Calculated properties

Zn3Mo3C (space group No. 227) by DFT (r2SCAN) => rigidity modulus 133 GPa, Young's modulus E 334 GPa, ν 0.25, ρ 9.10 g cm⁻³, bulk modulus B 224 GPa, universal anisotropy factor A_U 0.00
CrPtLaO6 (space group No. 163) by DFT (r2SCAN) => rigidity modulus 46.8 GPa, Young's modulus E 127 GPa, ν 0.36, ρ 6.86 g cm⁻³, bulk modulus B 144 GPa, universal anisotropy factor A_U 1.2
ScPd6Au5 (space group Immm) by DFT (r2SCAN) => rigidity modulus 48.2 GPa, Young's modulus E 132 GPa, ν 0.37, ρ 14.2 g cm⁻³, bulk modulus B 163 GPa, universal anisotropy factor A_U 1.3
ZnMgLa2Te5 (space group No. 36) by r2SCAN+rVV10 => rigidity modulus 27.3 GPa, Young's modulus E 69.9 GPa, ν 0.28, ρ 6.21 g cm⁻³, bulk modulus B 52.5 GPa, universal anisotropy factor A_U 0.07
Co5Ti3 (space group No. 65) by DFT (r2SCAN) => rigidity modulus 81.1 GPa, Young's modulus E 210 GPa, ν 0.30, ρ 7.23 g cm⁻³, bulk modulus B 172 GPa, universal anisotropy factor A_U 0.15
SnRhTi2 (space group No. 123) by DFT (r2SCAN) => rigidity modulus 54.5 GPa, Young's modulus E 146 GPa, ν 0.34, ρ 7.87 g cm⁻³, bulk modulus B 150 GPa, universal anisotropy factor A_U 2.3
Cu2CoGeS4 (copper cobalt germanium sulfide) (space group No. 121) by DFT (r2SCAN) => rigidity modulus 37.7 GPa, Young's modulus E 98.2 GPa, ν 0.30, ρ 4.43 g cm⁻³, bulk modulus B 83.7 GPa, universal anisotropy factor A_U 0.85 [lab value: density 4.3747 g/cm³ (tetragonal, X-ray density)]
Sr2IrIn2 (space group C2/m) by DFT (r2SCAN) => rigidity modulus 18.5 GPa, Young's modulus E 48.7 GPa, ν 0.32, ρ 6.85 g cm⁻³, bulk modulus B 43.1 GPa, universal anisotropy factor A_U 1.4
LiHoGe (space group P-62m) by DFT (r2SCAN) => rigidity modulus 53.5 GPa, Young's modulus E 126 GPa, ν 0.18, ρ 6.78 g cm⁻³, bulk modulus B 65.1 GPa, universal anisotropy factor A_U 0.23
Ta3Bi7O18 (space group No. 1) by DFT (r2SCAN) => rigidity modulus 48.5 GPa, Young's modulus E 122 GPa, ν 0.25, ρ 9.28 g cm⁻³, bulk modulus B 68.0 GPa, universal anisotropy factor A_U 2.0 [lab value: Ta3Bi7O18 (phase not stated): density 9.395 g/cm³ (from XRD lattice parameters)]
Y2Pd3Al5 (space group Ibam) by DFT (r2SCAN) => rigidity modulus 42.4 GPa, Young's modulus E 113 GPa, ν 0.33, ρ 5.70 g cm⁻³, bulk modulus B 108 GPa, universal anisotropy factor A_U 0.17
NbP3O9 (space group Cc) by DFT (r2SCAN) => rigidity modulus 27.0 GPa, Young's modulus E 67.3 GPa, ν 0.25, ρ 3.10 g cm⁻³, bulk modulus B 42.4 GPa, universal anisotropy factor A_U 1.0